A (11-20)-oriented surface of LiBa2CuP2 (space group P-6m2, No. 187) (film thickness 6.4 Å) was studied in HISS (remark: doubtful: it includes the strain energy of another functional's geometry), where its surface energy equals 0.79 J/m².

A (010)-oriented surface of NbW (space group Cmmm, No. 65) (film thickness 9.1 Å) was studied in rMS-RPBEl, where its surface energy equals 2.76 J/m².

A (110)-oriented surface of RbCdGeAs2 (space group P-1, No. 2) (film thickness 12.5 Å) was studied in PBEsol, where its surface energy equals 0.30 J/m².

A (100)-oriented surface of Zr3CoSi2 (space group Pnma, No. 62) (film thickness 10.5 Å) was studied in LDA (remark: doubtful: it includes the strain energy of another functional's geometry), where its surface energy equals 2.02 J/m².